Calculated properties

Crystal & Symmetry & Theory & Mn²⁺ emission energy (r2SCAN+U) [eV] \\
\hline
MgTlF3 & Pm-3m, No. 221 & r2SCAN+U, scaled to measurement & 2.17 \\
Mg3Ca3Te2O12 & R3, No. 146 & r2SCAN+U, scaled to measurement & 1.80 \\
Mg27Te23S4 & F-43m, No. 216 & r2SCAN+U, scaled to measurement & 2.58 \\
W2CaSrO8 & I-4, No. 82 & r2SCAN+U, scaled to measurement & 2.24 \\